First-principles data

Calculations on HfZrCN (P3m1) with DFT-PBE yield an electronic density of states near the Fermi level (within about 0.4 eV) of 0.321 states/eV per atom.

With DFT-PBEsol, we obtain for TiNbCN (P3m1) an electronic density of states near the Fermi level (within about 0.4 eV) of 0.305 states/eV per atom.

With DFT-PBE, we obtain for ZrSnSe2S2 (Cmm2) (4/4 superlattice) an electronic density of states near the Fermi level (within about 0.4 eV) of 0.199 states/eV per atom.

With optB88-vdW, we obtain for LaPd2Sb2 (P4/nmm) an electronic density of states near the Fermi level (within about 0.4 eV) of 0.411 states/eV per atom.

Calculations on Nb2SSeTe2 (P3m1) with DFT (LDA) (remark: doubtful) yield an electronic density of states near the Fermi level (within about 0.4 eV) of 0.772 states/eV per atom.

With DFT-PBEsol, we obtain for Ga2AlInN2As2 (P3m1) (1 + 1 superlattice) an electronic density of states near the Fermi level (within about 0.4 eV) of 0.225 states/eV per atom.

Calculations on NbCr2RuCN (Pm) (2/2 superlattice) with DFT-PBEsol (remark: doubtful: a missing or small moment may come from starting with too little spin, or none) yield an electronic density of states near the Fermi level (within about 0.4 eV) of 0.686 states/eV per atom.

With rev-vdW-DF2, we obtain for HfTiSi2 (P2_1/c) (2/2 superlattice) an electronic density of states near the Fermi level (within about 0.4 eV) of 0.363 states/eV per atom.

Calculations on cubic Laves phase SrPd2 (Fd-3m) with LAK yield an electronic density of states near the Fermi level (within about 0.4 eV) of 0.363 states/eV per atom.

With DFT (LDA), we obtain for TaSbNb2C2S2 (Pmm2) (1 + 1 superlattice) an electronic density of states near the Fermi level (within about 0.4 eV) of 0.316 states/eV per atom.

With revPBE, we obtain for Zn2C2Co3Ni3 (R-3m) (1/1 superlattice) an electronic density of states near the Fermi level (within about 0.4 eV) of 0.764 states/eV per atom.

With DFT-PBEsol, we obtain for TaNbS2F4 (P4/mmm) (2/2 superlattice) an electronic density of states near the Fermi level (within about 0.4 eV) of 0.441 states/eV per atom.